{"compound": "LaBe2N2", "space_group": "I4/mcm", "method": "r2SCAN", "shear modulus [GPa]": 70.5, "Young's modulus [GPa]": 180}
{"compound": "Sr3LuTa7O22", "space_group": "P312", "method": "r2SCAN", "energy of formation [eV per atom]": -3.28}
{"compound": "Zr3Ni2Be4", "space_group": "C2/m", "method": "r2SCAN", "bulk modulus [GPa]": 130}
{"compound": "KSiBO₄", "space_group": "P31c", "method": "HSE06", "net moment [μB per atom]": 0.00}